Calculated properties

With MS-B86bl, we obtain for V$_2$IrRh$_5$ (space group No. 38) an atomic volume of 13.4 Å3/atom.